bromine(V) fluoride (BrF5) (space group I4, no. 79) by derived from diffusion Monte Carlo on cohesion (with LDA's fixed nodes, against r²SCAN+rVV10) → lowering of the cohesive energy by diffusion Monte Carlo 0.26 eV per atom
Ca3SbN (space group Pm-3m, no. 221) by derived from diffusion Monte Carlo on cohesion (with LDA's fixed nodes, against r²SCAN+rVV10) → lowering of the cohesive energy by diffusion Monte Carlo 0.39 eV per atom
KH (space group Fm-3m) by derived from diffusion Monte Carlo on cohesion (with LDA's fixed nodes, against r²SCAN) → lowering of the cohesive energy by diffusion Monte Carlo -0.04 eV per atom